First-principles data

Compound & Case & Theory & Remark & Result \\
\hline
Ru(0001) surface with a monolayer of hydrogen adsorbed at fcc hollow sites & Br atom (bonded to Ru of the surface) of reacted Br2 (split into 2 × Br (on Ru)), coverage 0.99 per nm² & PBEsol ΔSCF on r2SCAN+rVV10 geometries & other products may be lower & core-level Br 3d5/2 binding energy (from the Fermi level, calibrated to one measured line) 67.23 eV \\
clean NiSi(010) slab (Miller indices referred to the Pnma cell with b shortest) & Br atom (bonded to Si of the surface) of reacted SiBr4 (split into Br3Si (on Ni and Si) and Br (on Si)), coverage 0.89 per nm² & PBEsol ΔSCF on r2SCAN+rVV10 geometries & its lab check passed, but had no case like this; the thin slab distorts; the surface is metastable, as it has a lower form; other products may be lower & core-level Br 3d5/2 binding energy (from the Fermi level, calibrated to one measured line) 68.85 eV \\
α-cristobalite SiO₂(101) surface with 4.9 single silanol groups per nm² & Br atom (bonded to Ti; one of 4 alike) of intact adsorbed TiBr4, coverage 0.61 per nm² & r2SCAN ΔSCF on r2SCAN+rVV10 geometries & its lab check passed, but had no case like this & core-level Br 3d5/2 binding energy (from the vacuum level of the adsorbate-free surface, calibrated to one measured line) 74.92 eV \\
hydroxylated m-HfO₂(1̄11) slab with 2.3 singly coordinated and 2.3 bridge-bonded OH groups per nm² of surface & Br atom (in Br2HHfO; bonded to Hf, and to Hf of the surface; one of 2 alike) of the adsorbed product of the step O-HfBr3* + H2O → O-HfBr2(OH)* + HBr (earlier: HfBr4 binds at O-H and loses Br as HBr), coverage 0.76 per nm² & r2SCAN ΔSCF on r2SCAN+rVV10 geometries & its lab check passed, but had no case like this; the product may have lower forms & core-level Br 3d5/2 binding energy (from the vacuum level of the adsorbate-free surface, calibrated to one measured line) 73.91 eV \\
bare C54-phase TiSi₂(001) & Br atom (bonded to Ti of the surface) of reacted HBr (split into Br (on Ti) and H (on Si and Ti)), coverage 0.64 per nm² & PBEsol ΔSCF on r2SCAN+rVV10 geometries & its lab check passed, but had no case like this; the thin slab distorts; the surface is metastable, as it has a lower form; other products may be lower & core-level Br 3d5/2 binding energy (from the Fermi level, calibrated to one measured line) 68.56 eV \\
clean NiAl(110) surface & Br atom (bonded to Al and 2 Ni of the surface) of adsorbed atomic Br, coverage 1.08 per nm² & r2SCAN ΔSCF on r2SCAN+rVV10 geometries & its lab check passed, but had no case like this & core-level Br 3d5/2 binding energy (from the Fermi level, calibrated to one measured line) 69.22 eV \\
gaseous aluminium tribromide (AlBr3) & Br atom (bonded to Al; one of 3 alike), isolated molecule & r2SCAN ΔSCF on r2SCAN+rVV10 geometries & its lab check passed, but lacked some of these elements & core-level Br 3d5/2 binding energy (from the vacuum level, calibrated to one measured line) 76.44 eV; core-level Br 3d5/2 binding-energy shift (relative to Br bonded to H in gaseous HBr) -0.92 eV; initial-state part of the Br 3d5/2 shift (relative to Br bonded to H in gaseous HBr) 0.00 eV; final-state (screening) part of the Br 3d5/2 shift (relative to Br bonded to H in gaseous HBr) -0.92 eV \\
clean (1̄11) face of ZrO₂ in the monoclinic phase & Br atom (bonded to Zr of the surface) of reacted HBr (split into Br (on Zr) and H (on O)), coverage 0.75 per nm² & PBEsol ΔSCF on r2SCAN+rVV10 geometries & its lab check passed, but had no case like this; other products may be lower & core-level Br 3d5/2 binding energy (from the vacuum level of the adsorbate-free surface, calibrated to one measured line) 73.64 eV \\